{"formula": "WCoSi", "sg": "Amm2, orthorhombic", "case": "+0.8% [010] uniaxial strain", "xc": "DFT-PBEsol", "N(E) within ~0.4 eV of EF [states/eV per atom]": 0.606}
{"formula": "Li5PS4Cl2", "sg": "Amm2", "xc": "revPBE", "remark": "doubtful", "average electron effective mass [m₀]": 1.56}
{"formula": "Ta3NbAs3P", "sg": "C2, monoclinic", "xc": "DFT-HSE06", "remark": "doubtful: the step to a band edge, which was taken from another method's bands, may not hold here", "calculated bandgap [eV]": 0.25}
{"formula": "Ge3SiO8", "sg": "C2/m", "case": "-1.6% uniaxial strain along [001]", "xc": "HSE06@PBE", "calculated bandgap [eV]": 4.35}
{"formula": "1T-LiTiS2", "sg": "P-3m1, trigonal", "xc": "DFT-PBEsol", "volumetric mass density [g cm⁻³]": 3.235, "average nearest-neighbor distance [angstrom]": 2.465, "unit cell dimension a [angstrom]": 3.383, "c [angstrom]": 6.157, "⟨d⟩ from the Ti site to its 6 NNs [angstrom]": 2.443, "experimental value": "a = 3.435, c = 6.18 Å (filled CdI2 type)"}
{"formula": "NbC", "sg": "P63/mmc", "xc": "DFT-PBE", "N(E) within ~0.2 eV of EF [states/eV per atom]": 0.480, "Fermi-surface average of vF [10⁵ m/s]": 4.144, "direction-averaged ωp [eV]": 5.285, "Drude ħω_p (ab-plane component) [eV]": 3.984, "c-axis unscreened plasma energy [eV]": 7.213, "direction-averaged ρλ [10⁻¹⁶ Ω m²]": 9.949}
{"formula": "PbZnSSe", "sg": "R3m, rhombohedral", "case": "at the lattice parameters of PbCdSSe", "xc": "BLYP", "frequency of the lowest Γ-point optical mode (negative values denote imaginary frequencies) [cm⁻¹]": 31.23}
{"formula": "WHf3S4Te4", "sg": "P3m1, trigonal", "xc": "rVV10", "V/N [Å^3/atom]": 25.0}
{"formula": "InN", "sg": "P6_3/mmc, hexagonal", "xc": "DFT-PBE", "compression modulus [GPa]": 148, "experimental value": "InN (wurtzite, P63mc): bulk modulus 139 GPa (from measured elastic constants)"}
{"formula": "WSeTe", "case": "2D sheet", "xc": "DFT-PBE", "remark": "doubtful", "E_vac − E_CBM [eV]": 3.93}
{"formula": "WReS4", "sg": "Cm, monoclinic", "case": "-1.5% isotropic strain within the (100) plane", "xc": "r2SCAN+D3(BJ)", "V/N [Å^3/atom]": 17.5}
{"formula": "ordered Hf0.5Zr0.5C", "sg": "R-3m, rhombohedral", "case": "strained +3% in shear between [1-100] and [0001]", "xc": "DFT-r2SCAN", "calculated bandgap [eV]": 0.00}